Computed values

rhombohedral ScSbSe3 (space group R3m, rhombohedral), Mg_Sc defect, Δμ at the growth limit of lowest defect ΔHf by r2SCAN+rVV10 with HSE06 band edges -> formation energy with Fermi level in mid gap -0.20 eV
Cu2FeGeSe4 (space group I-42m), neutral Se vacancy, Se-rich by r2SCAN -> unrelaxed formation energy 3.33 eV, change of net moment 0.0 μB
trigonal Cd2SeS (space group P3m1, trigonal), H_i defect by DD-RSH-CAM -> transition level above valence band (+1/0) 2.23 eV, transition level below conduction band (+1/0) 0.02 eV
trigonal lithium hexathiohypodiphosphate (space group P-3m1, trigonal), Se_S defect, Wyckoff 6i, x = 0.23, y = 0.77, z = 0.24, growth conditions giving the defect its lowest formation energy by r2SCAN with HSE06 band edges (remark: further charges may be stable) -> formation energy with Fermi level in mid gap 0.09 eV
AgCuAl2S4 (space group I-42m), F on S's site by HSE06 -> transition level above valence band (+1/-1) 1.50 eV, transition level below conduction band (+1/-1) 1.07 eV
NASICON-type calcium zirconium phosphate(01-12) surface, P termination above O by r2SCAN -> outer atoms move out from slab middle (P) 0.36 Å
orthorhombic CaPtAl (space group Pnma, orthorhombic), manganese dissolved at low concentration by r2SCAN (remark: it replaces Al; with a chemical potential of -0.78 eV for the replaced atom) -> heat of solution from its element 0.16 eV
chalcopyrite zinc silicon phosphide, Si_Zn defect by r2SCAN with HSE06 band edges -> transition level above valence band (+2/+1) 1.30 eV, transition level below conduction band (+2/+1) 0.68 eV, transition level above valence band (+1/0) 1.92 eV, transition level below conduction band (+1/0) 0.07 eV
PbZrO3 (space group Pbam), Cl on O's site, site 4f at 0 0.5 0.27, in the growth that favours it most by r2SCAN with HSE06 band edges (remark: further charges may be stable) -> formation energy with Fermi level at valence band top (charge +1) -0.10 eV, formation energy with Fermi level at valence band top (charge -1) 7.16 eV
orthorhombic yttrium orthoaluminate, v_Y defect by HSE06 -> transition level above valence band (-2/-3) 1.50 eV, transition level below conduction band (-2/-3) 5.93 eV
W0.641Hf0.359S2 (space group R3m, rhombohedral), randomly mixed alloy by r2SCAN+rVV10 (remark: The semilocal gap was 0.06 eV narrower at other k-points than at the end members' valleys, so the gap is too wide by about that) -> energy of formation -1.07 eV per atom
CuTi2S4 (space group R-3m), (0001) surface, ending in half a plane of Ti over Cu and 4 S by r2SCAN -> work function 4.01 eV
AlTaO4 (space group C2/m), interstitial O, in the growth that favours it most by r2SCAN with HSE06 band edges (remark: further charges may be stable) -> formation energy with Fermi level in mid gap 2.78 eV
triclinic Cs3MnO3(010) surface (space group P-1, triclinic), Cs termination above Cs and 2 O by r2SCAN+U (remark: The ionisation energy lies outside the usual range, so it may be wrong) -> moment within spheres of topmost atoms (Mn) 3.14 μB
rhombohedral Ag3NSeO3 (space group R3c, rhombohedral), excess electron self-trapped as a small polaron by r2SCAN (remark: no self-trapped carrier was found) -> trapping energy 0.00 eV
tetragonal Ag2BeGeS4 (space group I-4, tetragonal), Ge_S defect by r2SCAN with HSE06 band edges -> zero phonon line (hole capture at charge -1) 1.68 eV, relaxation energy (hole capture at charge -1) 0.19 eV, mean phonon energy (hole capture at charge -1) 36 meV, lower bound on the Huang Rhys factor (hole capture at charge -1) 5.3, classical barrier to nonradiative capture (hole capture at charge -1) 2.92 eV, emission peak if radiative (hole capture at charge -1) 1.49 eV
wolframite-type magnesium tungstate, C_O defect, 4g (0.28, 0.39, 0.06), in the defect's most favourable growth limit by r2SCAN with HSE06 band edges (remark: further charges may be stable) -> formation energy with Fermi level at valence band top (charge -2) 11.59 eV
orthorhombic Na2UO2(BO3) (space group Cmcm, orthorhombic), (001) facet, a half layer of Na termination above O by r2SCAN+U -> moment within spheres of topmost atoms (U) 0.76 μB
hexagonal lanthanum oxide (space group P-3m1, trigonal), Zr_La defect by HSE06 -> transition level above valence band (+1/-1) 4.78 eV, transition level below conduction band (+1/-1) 0.52 eV
C10H8N6Se2Zn (space group Cmce), (130) surface, ending in H over HSe, C2H (out of C4H2N), N, C, C2HN (out of C4H2N), H, N, Zn, N and HSe by r2SCAN+rVV10 -> filled surface states above valence top 0.58 eV, tensile surface stress averaged over directions 0.1 N/m
orthorhombic SrIn2Se4 (space group Fddd, orthorhombic), v_In defect, 32h position, fractional coordinates 0.09, 0.0, 0.95 by r2SCAN+rVV10 with HSE06 band edges (remark: further charges may be stable) -> unpaired electrons (charge +1) 0.00, unpaired electrons (charge -1) 0.00, unpaired electrons (charge -2) 1, unpaired electrons (charge -3) 0.00
Ga2O3 (space group Pbcn), Cl on O's site, site 8d at 0.15 0.39 0.4 by r2SCAN with HSE06 band edges -> transition level above valence band (+1/0) 4.28 eV, transition level below conduction band (+1/0) 0.01 eV
zinc selenide, Sb_i migration, singly positive by r2SCAN (remark: this method missed its lab check) -> migration barrier (in all three dimensions) 0.54 eV
monoclinic HZO (space group Pc, monoclinic), Si_Hf defect, ordered alloy by HSE06 (remark: some electrons of Si_Hf(-2) may be the host's own; shallow levels aren't counted) -> lowest stable charge -2 e
trigonal CsAu3Se2(0001) surface (space group P-3m1, trigonal), a half layer of Cs termination above Se by r2SCAN+rVV10 -> surface energy 0.27 J/m²
tetragonal V2Te (space group P4/nmm, tetragonal) by r2SCAN+rVV10 -> layer thickness between outermost nuclei 7.12 Å, layer strain when freed 0.0 %, layer spacing in the crystal 10.50 Å, shortest contact between layers 4.09 Å
rhombohedral MgCdTe2 (space group R3m, rhombohedral), Cd_i defect by r2SCAN+rVV10 with HSE06 band edges (remark: further charges may be stable) -> transition level above valence band (+2/+1) 1.56 eV, transition level below conduction band (+2/+1) 0.66 eV, transition level above valence band (+1/0) 1.73 eV, transition level below conduction band (+1/0) 0.49 eV
Sr2Sc2(B2O5)(BO3)2 (space group P-1), Eu on Sr's site, in the growth that favours it most by r2SCAN with HSE06 band edges -> formation energy with Fermi level in mid gap 0.01 eV
gallium phosphide, (Zn_Ga–Te_P) defect complex by HSE06 -> net spin moment (charge 0) 0 μB
orthorhombic Cr2IrB2(100) surface (space group Pnnm, orthorhombic), Cr termination above IrB2 by r2SCAN -> work function 4.66 eV
SbAs2P (space group Pm) by r2SCAN+rVV10 -> nearest neighbours (As–P) 2.38 Å, nearest neighbours (As–As) 2.51 Å, nearest neighbours (Sb–P) 2.57 Å
monoclinic Ag2SiS3(100) surface (space group P21/c, monoclinic), Ag termination above S by r2SCAN -> surface energy 0.34 J/m²